Simulation summary

Al3 C3 Lu1 (P6$_{3}$/mmc)
functional: r2SCAN meta-GGA
B/G ratio: 1.13
longitudinal acoustic velocity: 8.11 km s⁻¹
shear sound velocity: 5.16 km s⁻¹
average acoustic velocity: 5.67 km s⁻¹
Debye temperature: 736 K
theoretical minimum κ$_{L}$: 1.9 W/m·K